Calculated properties

crystal, symmetry, system, functional, remark, result
SrAgP, "P63/mmc, hexagonal", "Ge replacing P, on 1 of 8 sublattice sites", HSE06, -, theoretical energy separation between the highest filled and lowest empty states 0.000 eV
zinc blende InAs, "F-43m, cubic", "neutral In-on-As antisite defect, supercell of 32 atoms", LDA, -, theoretical energy separation between the highest filled and lowest empty states 0.000 eV
rutile SnO2, -, "As replacing O, doped with 6.25% arsenic", DD-r2SCANH, -, theoretical energy separation between the highest filled and lowest empty states 2.041 eV; M_tot per cell 1 μB; highest spin magnetic moment among all atomic sites 0.472 μB
alpha-MoO3, "Pnma, orthorhombic", "Pd replacing Mo, doped with 25% palladium", DD-PBE0, "doubtful: the moment doesn't fit the electron count, so bands are partly filled on this k-mesh", theoretical energy separation between the highest filled and lowest empty states 0.000 eV; M_tot per cell 2.167 μB; highest spin magnetic moment among all atomic sites 0.815 μB